First-principles data

## β-gallium oxide in C2/m, Ni_Ga defect, 1×10²⁰ defects per cm³ on octahedral gallium sites, each of charge +1, ignoring scattering by free electrons and holes
HSE06 (partly with r²SCAN force constants) + T-matrix and Boltzmann transport results
remark: the same calculation in r2SCAN missed its lab check on dopants that give free carriers; the defect's scattering is probably a little low; the change in the bonds probably reaches beyond the atoms calculated; the longest shear waves are probably too slow
mean phonon relaxation rate due to defect scattering at 1 THz: 0.11 ns⁻¹

## zinc-blende GeSi in F-43m, Rh on Si's site, ordered model, neutral, 1 unpaired electron, 1e20 defects/cm³
HSE06 (partly with r²SCAN force constants) + T-matrix and Boltzmann transport results
remark: the same calculation in r2SCAN missed its lab check; leaves out scattering by the defect's spin or reorientation; rough, as its electronic state depends on the k-points; the real, disordered material conducts heat much less well
mean phonon relaxation rate due to defect scattering at 0.5 THz: 0.77 ns⁻¹
mean phonon relaxation rate due to defect scattering at 1 THz: 90 ns⁻¹
mean phonon relaxation rate due to defect scattering at 1.5 THz: 110 ns⁻¹
mean phonon relaxation rate due to defect scattering at 2 THz: 100 ns⁻¹
mean phonon relaxation rate due to defect scattering at 3 THz: 90 ns⁻¹
mean phonon relaxation rate due to defect scattering at 4 THz: 88 ns⁻¹

## indium gallium zinc oxide (ZnInGaO4) in R3m, Ir_Zn defect, ordered model, q = +3, n_def = 1×10²⁰ cm⁻³, without phonon-carrier scattering
HSE06 (partly with r²SCAN force constants) + T-matrix and Boltzmann transport results
remark: the same calculation in r2SCAN missed its lab check on dopants that give free carriers; the defect's scattering is probably a little low; the real, disordered material conducts heat much less well
mean phonon relaxation rate due to defect scattering at 0.5 THz: 0.061 ns⁻¹
mean phonon relaxation rate due to defect scattering at 1 THz: 1.3 ns⁻¹
mean phonon relaxation rate due to defect scattering at 1.5 THz: 10 ns⁻¹
mean phonon relaxation rate due to defect scattering at 2 THz: 67 ns⁻¹
mean phonon relaxation rate due to defect scattering at 3 THz: 98 ns⁻¹
mean phonon relaxation rate due to defect scattering at 4 THz: 140 ns⁻¹